{"formula": "C₆Hf₅Sc", "case": "(010)-oriented film, ~10 Å thick ({110} of the parent cubic lattice), outermost Hf replaced by Ta", "xc": "DFT (PBEsol)", "average DOS within approximately ±0.2 eV of the Fermi level [states/eV per atom]": 0.528}
{"formula": "monoclinic AgCaSr", "sg": "C2/m", "case": "(1 1 0)-oriented surface, 16.1 Å slab", "xc": "HISS", "average DOS within approximately ±0.2 eV of the Fermi level [states/eV per atom]": 0.587}